Computed values

1. dried amorphous SiO2 surface with strained, exposed Si and a free OH density of 1.4 nm⁻², C atom (bonded to 2 H, C and S) of intact adsorbed EtSH, areal coverage of 0.69 per square nanometer: HSE06 ΔSCF on r2SCAN+rVV10 geometries (remark: its lab check passed, but had no case like this; one small patch, and a learned potential made the glass; the surface is metastable, as it has a lower form; at best metastable, as a reacted form is lower) core-level C 1s binding energy (from the vacuum level of the adsorbate-free surface, calibrated to one measured line) 292.40 eV
2. amorphous Ga-Zn oxide (Ga:Zn = 2:1), O atom (bonded to 2 Ga; 2.91 Å from the defect) at an O vacancy holding one H (charge -1; as H on metal; the missing O was bonded to 3 Ga; nearest metals Ga at 1.8 Å, Ga at 2.4 Å, Ga at 2.5 Å, Ga at 2.6 Å and Zn at 3.0 Å): DFT-r2SCAN (remark: not checked against measurements; a learned potential made the glass; metals trap two of the electrons, and in HSE06 such forms are almost never as stable as charge +1; without the cell's charged background, about 0.2 eV higher per unit of positive charge; with the core hole its sign may differ) initial-state O 1s binding-energy shift (relative to its element's mean in the defect-free film) -0.48 eV, initial-state O 1s binding-energy shift (relative to the same atom without the defect) -0.23 eV
3. In-Zn-O in the amorphous phase (In:Zn at. ratio 1:3), In atom (bonded to 6 O; 3.95 Å from the defect) at an O vacancy holding two H (charge +2; as one H on metal and a hydroxyl; the missing O was bonded to 1 In and 3 Zn; nearest metals Zn at 2.0 Å, Zn at 2.3 Å, Zn at 2.4 Å, In at 2.4 Å and Zn at 3.2 Å): HSE06 on r2SCAN geometries (remark: such values missed their lab check, which had only other elements; a learned potential made the glass) quadrupole coupling C_Q of ¹¹⁵In -134 MHz
4. aqueous conversion of [Ce(C5H7O2)(OH)(H2O)5]⁺ (dodecahedral, doublet, ligand bound by 2 carbonyl O) to [Ce(C5H7O2)(OH)(H2O)3]⁺ (octahedral, doublet, ligand bound by 2 carbonyl O), balanced by liquid water; ligand, in any protonation state: acetylacetonate: PBE0-D3(BJ)/SMD//B3LYP-D4 with no outer waters (remark: not checked against measurements) standard Gibbs energy change at 25 °C -10.3 kJ/mol
5. gas-phase dissociation SiEt3⁻ → SiEt2⁻ + C2H5: ωB97M-V//ωB97X-D3(BJ) (remark: not checked against measurements) dissociation energy at 0 K 3.03 eV
6. gaseous InCl2(NHtBu)⁻, doublet, anion of: (tert-butylamido)dichloroindium: ωB97X-D3(BJ) Hirshfeld charge on the In atom 0.27 e, least positive Hirshfeld charge on one Cl atom -0.44 e, most positive Hirshfeld charge on one Cl atom -0.42 e, Hirshfeld charge on the tert-butylamido ligand -0.41 e, Hirshfeld spin population on the In atom 0.70, lowest Hirshfeld spin population on one Cl atom 0.09
7. clean TiN(100) surface, recoil ejection of N from the surface, kick 25° from the outward normal at a random open azimuth to the N atom, which has 5 N-Ti bonds to the surface and is outermost, 0.71 nm² cell at 0 K, one trajectory after a recoil of 11.89 eV: r2SCAN molecular dynamics greatest force pulling the N back 4.67 eV/Å, rise of the N at the greatest force 1.61 Å, angle of its flight from the normal (as the N comes clear) 55 degrees, kinetic energy of its lateral motion (as the N comes clear) 1.42 eV, kinetic energy of the slab (as the N comes clear) 0.71 eV, largest displacement in the slab (as the N comes clear) 0.46 Å
8. InGaZnO4 (amorphous), O atom (bonded to 3 Ga; 3.96 Å from the defect) at an O vacancy (charge 0; the missing O was bonded to 1 In and 2 Zn; nearest metals Zn at 1.9 Å, In at 1.9 Å, Zn at 2.3 Å, Ga at 2.8 Å and Ga at 3.0 Å): LAK on r2SCAN geometries (remark: such values missed their lab check; a learned potential made the glass) quadrupole coupling C_Q of ¹⁷O 4.91 MHz
9. N-adatom 2×2 surface of GaN(0001), covered with H, neutral Ge atom on Ga's site, 1.05 nm² supercell: r2SCAN+rVV10 (remark: the polar slab has an unscreened field) mean length of the Ge atom's bonds to the host (in the top atomic layer (a covered site)) 1.85 Å, mean length of the Ge atom's bonds to the host (in the top atomic layer (a site that bears an adatom)) 2.06 Å, mean length of the Ge atom's bonds to the host (in the third atomic layer) 1.87 Å, mean length of the Ge atom's bonds to the host (in the fifth atomic layer) 1.87 Å
10. NbP in I41md, unsupported (100) film with a thickness of 0.5 nm, made, thickness 3 ML, temperature 300 K, current direction [010], resolved by atomic-sphere weights: DFT-r2SCAN (remark: magnetic here, unlike the bulk, perhaps spuriously; functionals differ widely on its moments) share of the ballistic conductance (layer 1 from the top, Nb/P) 36.9 %, share of the ballistic conductance (layer 2 from the top, Nb/P) 26.3 %
11. gas-phase reaction Mg(iPr)Cl → MgCl + iPr: PBE0-D3(BJ) Mg-C distance to the leaving ligand in the reactant 2.099 Å, total Wiberg-Mayer bond order to the leaving ligand 0.56, relaxed force constant of the bond that breaks 149 N/m, Bader charge on the leaving ligand in the reactant -0.71 e, electronic dissociation energy to unrelaxed fragments 244 kJ/mol
12. Al3Sc in Pm-3m, Al-site Pd at the (111) superlattice intrinsic stacking fault, one half-crystal displaced by 1/3[-1-12] relative to the other: PBEsol on r2SCAN geometries (remark: not checked against measurements; the reference site may not be converged) segregation energy (on the site nearest the fault plane, negative if bound) -0.172 eV
13. HfO2 with the monoclinic P21/c structure and 25% cationic substitution by Zr, zero external stress, random alloy modelled by one Hf24Zr8O64 SQS: r2SCAN+rVV10 density 9.097 g/cm³, effective polar phonon frequency 348 cm-1
14. SiH3(NEt2) adsorbed on amorphous Al2O3 with 7.2 OH per nm², molecularly adsorbed at 0.90 per nm²: r2SCAN+rVV10 (remark: one small patch, and a learned potential made the glass; the surface is metastable, as it has a lower form) deformation energy of the surface 0.75 eV, deformation energy of the adsorbate 0.37 eV, interaction energy of the deformed adsorbate and surface -2.32 eV, nonlocal dispersion term of the adsorption energy -0.51 eV
15. gas-phase reaction Mo(NEtMe)6 + H2O → Mo(NEtMe)5(OH) + HNEtMe: ωB97M(2)//PBE0-D3(BJ) (remark: not checked against measurements) reaction enthalpy at 298 K -29.9 kJ/mol
16. hydrogen interstitial (H_i) in a-In-Ga-Zn-O with In:Ga:Zn = 10:1:1, charge -1, hydroxyl O bonded to In at 2.19 and 2.20 Å, next O at 1.73 Å from H: DFT-r2SCAN (remark: a learned potential made the glass; this method's wavenumbers just missed their lab check) harmonic O-H stretch wavenumber 3176 cm-1, O-H bond length 0.992 Å, Bader charge of H 0.61 e